First-principles data

At the r2SCAN level, NiCuAl3 in P-3m1 shows a shear modulus μ of 95 GPa and a Young's modulus of 230 GPa.

At the r2SCAN level, Cs2Mg8SbAs5 in P4/mmm shows a shear modulus μ of 18 GPa and a Young's modulus of 45 GPa.

At the r2SCAN+rVV10 level, Ga4GeSiTe4 in P3m1 shows a shear modulus μ of 21 GPa and a Young's modulus of 51 GPa.

According to r2SCAN, LiFe2Ir4Ga in I41/amd has a shear modulus μ of 116 GPa and a Young's modulus of 298 GPa.